DFT results

compound & space group & system & functional & remark & result \\
\hline
tetragonal ordered Cd$_{0.2}$Zn$_{0.8}$Te$_{0.8}$S$_{0.2}$ & I$\bar{4}$, tetragonal & - & r2SCAN & without LO-TO splitting & highest-frequency Γ mode without LO–TO splitting 277 1/cm \\
Mg2La2Pd & I4/mmm & +3% biaxial strain in the (001) plane, other dimensions held & HSEsol & - & energy relative to the unstrained structure 15.10 meV atom⁻¹; average of the two in-plane principal stresses (tension taken as positive) 2.844 GPa \\
orthorhombic barium orthogermanate & Fddd, orthorhombic & lattice parameters set to Ba$_{2}$SiO$_{4}$ values & r2SCANh & - & computed E$_{g}$^dir 5.426 eV \\
orthorhombic ordered In$_{0.6}$Al$_{0.4}$P$_{0.4}$As$_{0.6}$ & Imm2, orthorhombic & - & MACE-MPA-0 (machine-learned potential) & - & lowest optical phonon frequency at Γ (imaginary shown as negative) 50.39 1/cm \\